Computed values

With r²SCAN, we obtain for monoclinic VBO4 [P21/c, no. 14] an average volume per atom of 15.0 Å³/atom. With RPBE, we obtain for orthorhombic LuMg2 [Cmcm, no. 63] (compare: structure) a GGA-RPBE atomic volume of 25.82 Å³/atom, a ΔEf (RPBE) of -0.020 eV per atom and a highest RPBE on-site magnetic moment of 0.00 μB. Calculations on monoclinic NiTe3 [P2/m, no. 10] with r²SCAN+rVV10 yield an energy above the convex hull of competing phases of 47 meV per atom and a DOS at EF of 0.49 per eV per atom. With the study of a defect (r²SCAN+rVV10, against HSE06's band edges), we obtain for a hydrogen interstitial (H_i) in trigonal Be2PoTe [P3m1, no. 156] a ΔHf of the defect at EF = E_VBM + Eg/2 in its most favorable growth limit of 1.20 eV. With HSE06, we obtain for rhombohedral Y3Zr4O12F [R3, no. 146] an average volume per atom of 12.2 Å³/atom. Calculations on hexagonal ScNbN2 [P63/mmc, no. 194] with GGA-PBEsol yield a mass density of 6.51 g/cc and a DOS at EF of 0.00 per eV per atom. Calculations on a (0001) slab of trigonal KW7N12 [P-31m, no. 162] with r²SCAN+rVV10 yield a surface energy σ of 0.50 J m⁻². With r²SCAN, we obtain for the (0001) surface of BaBe3O4 [P-62c] a surface energy σ of 0.76 J m⁻².